Cu₇InO₄ [No. 10], (100)-plane biaxial strain: +3%, cell clamped out of plane by PBE0 => computed electronic band gap 1.9 eV
AlBaSi [No. 187], -0.5% isotropic strain within the (0001) plane by DFT-PBEsol => computed electronic band gap 0.0 eV